Mg2Pd3As2(100) slab (space group C2/m), 9.5 Å thin film
functional: DFT (LDA)
remark: doubtful
D(E) averaged from about 0.2 eV below to about 0.2 eV above E_F: 0.507 states/eV per atom

LaNiAu2(110) slab (space group Cmcm), 11.5 Å thin film
functional: hybrid DFT (HSE06)
D(E) averaged from about 0.2 eV below to about 0.2 eV above E_F: 0.419 states/eV per atom

CaPt2(10-10) slab (space group P63/mmc), 13.9 Å thin film
functional: DFT (PBEsol)
D(E) averaged from about 0.2 eV below to about 0.2 eV above E_F: 0.624 states/eV per atom

Sc4PtCu2Ga (space group R-3m)
functional: DFT (PBEsol)
D(E) averaged from about 0.2 eV below to about 0.2 eV above E_F: 0.739 states/eV per atom
G_Hill: 44.75 GPa
modulus of elasticity (Hill average): 117.9 GPa
elastic stiffness constant C11: 176.2 GPa
elastic stiffness constant C12: 80.96 GPa
elastic stiffness constant C13: 64.70 GPa

Mg3Pd4Al2 (space group P-3m1)
functional: hybrid DFT (HSE06)
D(E) averaged from about 0.2 eV below to about 0.2 eV above E_F: 0.303 states/eV per atom

SrCaPdGa(010) slab (space group Amm2), 10.9 Å thin film
functional: DFT (PBEsol)
D(E) averaged from about 0.2 eV below to about 0.2 eV above E_F: 0.685 states/eV per atom

IrPdSi2 (space group P21/m)
functional: HISS
D(E) averaged from about 0.2 eV below to about 0.2 eV above E_F: 0.126 states/eV per atom

Mn4Co3Ni(100) slab (space group I4/mmm), 4.0 Å thin film
functional: r²SCAN+rVV10
D(E) averaged from about 0.2 eV below to about 0.2 eV above E_F: 0.580 states/eV per atom
largest atomic spin magnetic moment: 3.719 μ_B

Ni3ZnAl2(110) slab (space group P4/mmm), 8.1 Å thin film
functional: HISS
D(E) averaged from about 0.2 eV below to about 0.2 eV above E_F: 0.297 states/eV per atom

AgBrCl (space group Cm), sheet, 4 layers
functional: DFT (r2SCAN)
D(E) averaged from about 0.2 eV below to about 0.2 eV above E_F: 0.719 states/eV per atom

CaRuO3, (001) surface slab, around 8 Å in thickness
functional: hybrid DFT (HSE06)
D(E) averaged from about 0.2 eV below to about 0.2 eV above E_F: 0.102 states/eV per atom
spin polarization P close to the Fermi level: -100 %
largest atomic spin magnetic moment: 1.251 μ_B

CoPt5(10-10) slab (space group P-62m), 4.1 Å thin film
functional: DFT (r2SCAN)
remark: doubtful
D(E) averaged from about 0.2 eV below to about 0.2 eV above E_F: 1.047 states/eV per atom
spin polarization P close to the Fermi level: -29.74 %

BaNiGa3(100) slab (space group I4mm), 6.6 Å thin film
functional: r²SCAN+rVV10
D(E) averaged from about 0.2 eV below to about 0.2 eV above E_F: 0.686 states/eV per atom

Sn4SbP2(10-11) slab (space group R-3m), 10.5 Å thin film
functional: r²SCAN+SOC
D(E) averaged from about 0.2 eV below to about 0.2 eV above E_F: 0.371 states/eV per atom

NbMoS4 (space group Cm)
functional: DFT (LDA)
D(E) averaged from about 0.2 eV below to about 0.2 eV above E_F: 0.532 states/eV per atom

WMo2Ru3(11-20) slab (space group P-6m2), 8.2 Å thin film
functional: DFT (LDA)
D(E) averaged from about 0.2 eV below to about 0.2 eV above E_F: 0.933 states/eV per atom